r2SCAN gives the 18 Zn atoms in amorphous In-Ga-Zn oxide (In:Ga:Zn = 2:1:1) (defect-free, quenched sample 1) (remark: not checked against measurements; a learned potential made the glass) a width (standard deviation) of the distribution of initial-state 1s shifts over zinc atoms of 0.29 eV, a minimum initial-state Zn 1s binding energy shift relative to the mean of -0.49 eV and a highest Zn 1s binding energy shift from the atoms' average in the initial-state approximation of 0.47 eV.